## amorphous SiO2 with 4.1 OH per nm², etch step (*O)3Si(OH) + HF(g) + H2O(g) → (*O)2SiF(OH) + *OH + H2O(g) (HF breaking the Si-O back bond, with H2O as the proton's relay), at a site where one Si atom starts bonded to O at 1.60, O at 1.63, O at 1.64, O at 1.64 Å, 1.45 nm² cell
ωB97M-V//r2SCAN+rVV10 with a CCSD(T) cluster correction results
remark: r2SCAN+rVV10 missed its lab check on barriers; a higher saddle may lie on the way; one patch of a glass that a learned potential made; one site of one small amorphous model; the surface is metastable, as it has a lower form
activation barrier (from the adsorbed state): 1.09 eV
transition-state energy (relative to the separated reactants): -0.09 eV
reverse barrier (from the adsorbed products): 0.51 eV